DFT results

At the DFT-PBEsol level, the band of the O-H stretch of OH bonded to Si (2 modes per cell) at the reacting site before the step Hf-O-H* + ZrCl4 → Hf-O-ZrCl3* + HCl (earlier: HfCl4 binds at O-H and loses Cl as HCl, then H2O replaces the grafted group's Cl with OH, releasing HCl (three times)) on α-cristobalite SiO2(101) with 4.9 single silanols per nm² (1.6 nm² cell) (remark: such values missed their lab check in r2SCAN+rVV10) shows an intensity-weighted ⟨ν̃_harm⟩ of 3638 cm-1. At the rev-vdW-DF2 level, the band of the antisymmetric Ge-H stretch of GeH3 bonded to Si (one mode per cell) at the reacting site after the step GeH4(g) → GeH3* + H* (at two bonded surface atoms (bare Si and bare Si)) on otherwise H-saturated Si(110) surface (1.3 nm² cell) (remark: the product may have lower forms) shows a harmonic vibrational wavenumber ν̃ of 2051 cm-1.